We ran DFT-PBEsol on AgCu3Al6 (No. 156) and found that its average DOS within approximately ±0.2 eV of the Fermi level is 0.263 states/eV per atom. We ran MACE-MPA-0 (machine-learned potential) on YLa3O6 (No. 148) and found that its arithmetic mean of the Voigt and Reuss shear moduli is 44.04 GPa, its Young's modulus (Voigt–Reuss–Hill average) is 112.4 GPa, its second-order elastic constant C11 is 188.4 GPa, its second-order elastic constant C12 is 82.98 GPa, its second-order elastic constant C13 is 42.91 GPa and its second-order elastic constant C33 is 97.34 GPa. When NiAgCu2In2 (No. 156) is calculated with DFT-HSE06 (remark: without LO-TO splitting), the highest phonon wavenumber at q = 0 (without LO–TO splitting) is 182 1/cm. When K3LuH2F4 (C2/m) is calculated with PET-MAD-S 1.6 (machine-learned potential), the arithmetic mean of the Voigt and Reuss shear moduli is 13.82 GPa, the Young's modulus (Voigt–Reuss–Hill average) is 35.55 GPa, the ν_VRH is 0.286, the polycrystalline longitudinal sound velocity is 3.734 km/s, the transverse acoustic velocity vT in polycrystalline form is 2.044 km/s and the Debye temperature ΘD from the average sound velocity is 256.2 K.